{"formula": "orthorhombic Nb1 Sc1 Si2", "sg": "Pmn2_1, no. 31", "case": "-2.4% biaxial strain in the (010) plane", "xc": "PET-MAD-S 1.6 (machine-learned potential)", "lowest Γ-point phonon frequency excluding acoustic modes (imaginary reported as negative) [cm⁻¹]": 157.8}
{"formula": "trigonal ordered AlAs0.5Sb0.5", "sg": "P3m1, no. 156", "case": "-3% biaxial strain in the (0001) plane", "xc": "DFT (PBEsol)", "lowest Γ-point phonon frequency excluding acoustic modes (imaginary reported as negative) [cm⁻¹]": 49.64}